{"formula": "Cu (copper)", "sg": "Fm-3m", "case": "cleavage fracture on a (111) plane decorated with Al_Cu substitutional defects, 9.04 Al per nm² or 1 per 2 primitive cells of the plane, neutral cell, cut between atomic planes 2.06 Å apart, with Al on the relaxed surface after cleaving", "xc": "r2SCAN", "work function (of the face with Al) [eV]": 4.65}
{"formula": "Co", "sg": "Fm-3m", "case": "(501) surface, unreconstructed, vicinal to (100)", "observed": "Co (fcc, Fm-3m): work function 5 eV", "xc": "LDA on rescaled PBEsol geometries", "remark": "not checked against measurements", "work function [eV]": 4.90}
{"formula": "FeAl (iron monoaluminide)", "sg": "Pm-3m", "case": "(100) surface, 17.0 Å slab, cut between atomic planes 1.42 Å apart, with Fe outermost on one side and Al on the other, reconstructed in a cell of 5.68 × 5.68 Å", "xc": "r2SCAN", "remark": "a lower, probably false magnetic state was set aside", "work function (on the side cut with Fe outermost) [eV]": 4.87, "work function (on the side cut with Al outermost) [eV]": 3.15}
{"formula": "NiSi2", "case": "(597) surface, fluorite structure, unreconstructed, terrace ending in a whole Si-Ni-Si layer, vicinal to (111), third lowest-energy edge termination in PBEsol at midway chemical potentials, whose least coordinated atom is Ni with 4 neighbours, with 1 fewer Si atom per period than the crystal and its terraces would have", "xc": "LDA on rescaled PBEsol geometries", "remark": "not checked against measurements", "work function [eV]": 4.74}
{"formula": "MgO (magnesia)", "sg": "Fm-3m", "case": "(111) surface, 17.0 Å slab, relaxed in the 1×1 cell, cut between atomic planes 1.21 Å apart, with O outermost on one side and Mg on the other", "xc": "r2SCAN", "remark": "may depend on the slab's thickness", "work function (on the side cut with O outermost) [eV]": 6.83, "work function (on the side cut with Mg outermost) [eV]": 4.95}
{"formula": "Pt (platinum)", "sg": "Fm-3m", "case": "(401) surface, unreconstructed, vicinal to (100)", "observed": "Pt (Fm-3m): work function 5.22 eV (photoelectric)", "xc": "PBEsol", "remark": "not checked against measurements", "work function [eV]": 5.58}
{"formula": "CoSi2", "case": "(597) surface, fluorite structure, unreconstructed, terrace ending in a whole Si-Co-Si layer, vicinal to (111), lowest-energy edge termination in PBEsol at midway chemical potentials, whose least coordinated atom is Si with 5 neighbours, with 1 more Si atom per period than the crystal and its terraces would have", "xc": "PBEsol", "remark": "not checked against measurements", "work function [eV]": 5.02}
{"formula": "Rh (rhodium metal)", "sg": "Fm-3m", "case": "cleavage fracture on a (111) plane decorated with Ni_Rh substitutional defects, 4.0 Ni per nm² or 1 per 4 primitive cells of the plane, neutral cell, cut between atomic planes 2.19 Å apart, with Ni on the relaxed surface after cleaving", "xc": "r2SCAN", "remark": "r2SCAN probably overstates the clean faces' magnetism", "work function (of the face with Ni) [eV]": 4.96}
{"formula": "Ni (nickel)", "sg": "Fm-3m", "case": "(335) surface, unreconstructed, vicinal to (111)", "observed": "Ni (A1 (fcc), Fm-3m): work function 5.01 eV (photoelectric emission)", "xc": "r2SCAN+rVV10 on rescaled PBEsol geometries", "remark": "not checked against measurements", "work function [eV]": 4.74}
{"formula": "CuAl2 (copper dialuminide)", "sg": "I4/mcm", "case": "(001) surface, C16 structure, 16.8 Å slab, relaxed in the 1×1 cell, cut between atomic planes 1.20 Å apart, with Cu outermost on one side and Al on the other", "xc": "r2SCAN", "work function (on the side cut with Cu outermost) [eV]": 4.38, "work function (on the side cut with Al outermost) [eV]": 3.95}
{"formula": "TiN (titanium mononitride)", "sg": "Fm-3m", "case": "(375) surface, unreconstructed, vicinal to Ti-ended (111), second lowest-energy edge termination in PBEsol at midway chemical potentials, whose least coordinated atom is Ti with 2 neighbours, stoichiometric", "observed": "TiN (Fm-3m): work function 4.7 eV", "xc": "r2SCAN+rVV10 on rescaled PBEsol geometries", "remark": "not checked against measurements; run without spin, though a magnetic state lies lower", "work function [eV]": 3.86}